Formula  Space group  Case  Method  Remark  Result
Co5Ta4As5  I-4, tetragonal  positive charge carriers (holes)  r²SCAN+SOC  The undoped crystal's own electrons and holes change the coefficient by 10 μV/K or more up to 10¹⁹ per cm³ at 900 K, and the second set's often at heavier doping and lower temperature too. Those values, of which some even have their sign reversed, hang on the gap, and on giving electrons and holes the same relaxation time. r2SCAN usually makes a gap too narrow. HSE06 gives these bands a gap of 1.81 eV; The holes are so heavy that they may hop rather than move in bands, which the calculation assumes  Seebeck coefficient α for a doping density of 1e+18/cm³ at 600 K 846 μV/K; Seebeck coefficient α for a doping density of 1e+19/cm³ at 600 K 647 μV/K; Seebeck coefficient α for a doping density of 1e+20/cm³ at 600 K 449 μV/K; Seebeck coefficient α for a doping density of 1e+21/cm³ at 600 K 250 μV/K
Ca5Co2Sc2O12  C2  -  r²SCAN+U and HSE06  -  elastic stiffness C44 56.5 GPa; elastic stiffness C55 95.0 GPa; elastic stiffness C66 66.5 GPa; elastic stiffness C15 57.1 GPa; elastic stiffness C25 -2.7 GPa; elastic stiffness C35 18.8 GPa
Al2Cu2Ba3F16  P21, monoclinic  -  r2SCAN  -  distance to the convex hull 0.0 meV per atom; crystal binding energy relative to isolated atoms 5.04 eV per atom; crystal density 4.82 g/cm3
Ag4CdGe2S7  Cc  holes  HSE06+SOC  -  peak thermoelectric power factor per relaxation time at 300 K 7.2 ×10¹⁰ W/(m K² s); peak thermoelectric power factor per relaxation time at 600 K 11 ×10¹⁰ W/(m K² s); peak thermoelectric power factor per relaxation time at 900 K 11 ×10¹⁰ W/(m K² s)